DFT results

tetragonal Ru₂WGa in No. 123 / r2SCAN / volume 14.1 Å³ per atom
RbLi2YBr6 in R3 / r²SCAN+rVV10 / volume 29.3 Å³ per atom
AgAu3Ga in P21/m / r2SCAN / volume 17.5 Å³ per atom
SrCu3Zn2 in Cmcm / r2SCAN / volume 17.4 Å³ per atom